Computed values

formula & case & functional & remark & energy of the initial state relative to the neutral dangling bond alone, H2 in the gas and a hole at the valence edge of InP [eV] & energy of the transition state relative to the neutral dangling bond alone, H2 in the gas and a hole at the valence edge of InP [eV] & energy of the final state relative to the neutral dangling bond alone, H2 in the gas and a hole at the valence edge of InP [eV] \\
\hline
In dangling bond (back-bonded to two P and one O) near the Al2O3/In-terminated InP(001) interface & 0.5 Å into the InP from interface 1, the upper cation-terminated (001) face of InP against Al2O3, total charge +1, reaction: In-H + H in a bond of the channel → bare In + H2 & HSE06 & one path at one site in one model; the bonds that change differ from those named; an end point may not be fully relaxed; not checked against measurements & -1.64 & -0.31 & -1.50 \\
In dangling bond (back-bonded to two P and one O) near the HfO2/In-terminated InP(001) interface & 0.9 Å into the InP from interface 2, the lower cation-terminated (001) face of InP against HfO2, total charge +1, reaction: In-H + H on an anion → bare In + H2 & HISS & one path at one site in one model; not checked against measurements & -1.54 & -1.42 & -2.21 \\